HSE06 ΔSCF on r²SCAN geometries gives a Hf dopant on a Si site adjacent to interstitial K in quartz (silica) in P3_221 (charge +1, atom: K with 8 O at 2.42 to 2.98 Å and 3 Si at 2.96 to 3.09 Å, part of the defect) (remark: such values missed their lab check, which had only other elements) a K 2p core-level binding energy shift relative to interstitial K in charge state +1 of -0.12 eV.